Calculated properties

1. Al4Ag3CuCo2 in Amm2, no. 38: DFT (r2SCAN) computed band gap 0.00 eV
2. Mg3SSe2(100) in Immm, no. 71, 7.6 Å thick film: EV93 computed band gap 1.80 eV
3. PtNi2I9 in P3, no. 143: DFT (PBEsol) computed band gap 0.00 eV
4. Al3Pt2Rh(110) in P4/mmm, no. 123, 4.1 Å thick film: DFT (PBEsol) computed band gap 0.00 eV